First-principles data

[r2SCAN on r2SCAN+rVV10 geometries] α-cristobalite SiO2(101) with 4.9 single silanols per nm², surface O atom (bonded to Si; accepting an H bond from N, accepting 2 H bonds from O; 0.1 Å below the adsorbate-free surface's top heavy atom) beside reacted HNEtMe (turned into C3H10N (with H from the slab, with no bond to the surface)), coverage 0.61 per nm² (remark: other products may be lower): initial-state Bader charge of O (no core hole) = -1.53 e, Bader charge of O with the core hole (hole charge included) = -0.85 e
[r2SCAN on r2SCAN+rVV10 geometries] clean α-Al2O3(0001) slab, surface O atom (bonded to 3 Al, and to Zr of the adsorbate; 0.1 Å below the adsorbate-free surface's top heavy atom; one of 2 alike) beside intact adsorbed ZrCp(NMe2)3, surface concentration Γ = 0.73 nm⁻² (remark: partly dissociated, with a bond stretched by over 18%; at best metastable, as a reacted form is lower): initial-state Bader charge of O (no core hole) = -1.65 e, Bader charge of O with the core hole (hole charge included) = -0.95 e, initial-state ΔBE(O 1s) range across like atoms (max − min) = 0.38 eV
[r2SCAN on r2SCAN+rVV10 geometries] (-111)-oriented monoclinic HfO2 with a hydroxylated surface holding 2.3 terminal OH, 2.3 bridged OH and 2.3 H2O per square nanometre, surface O atom (bonded to 3 Hf; 2.2 Å below the surface's top heavy atom; one of 6 alike): initial-state Bader charge of O (no core hole) = -1.29 e, Bader charge of O with the core hole (hole charge included) = -0.78 e, initial-state ΔBE(O 1s) range across like atoms (max − min) = 0.34 eV
[DFT (r2SCAN)] InGaZnO4 (P2/m), Al on Ga's site, Ga and Zn ordered in rows, charge 0, atom: O with 1 Al at 1.80 Å, 2 Zn at 1.98 Å and 1 Ga at 2.18 Å, 1.8 Å from the defect: ground-state partial charge on oxygen from Bader analysis = -1.44 e, shift in the QTAIM atomic charge of O from its value in the defect-free crystal = -0.14 e